DFT results

Ru(0001)-(1×1)-H with H in all fcc hollows, surface Ru atom (bonded to 3 H and 9 Ru, and to C of the adsorbate; level with the adsorbate-free surface's top heavy atom) beside reacted C2H2 (turned into C2H3 (with H from the slab, on Ru)), adsorption density 0.99 nm⁻² by r2SCAN on r2SCAN+rVV10 geometries (remark: other products may be lower) → Q_Bader of Ru (ground state) 0.21 e, Bader charge of Ru with the core hole (hole charge included) -0.10 e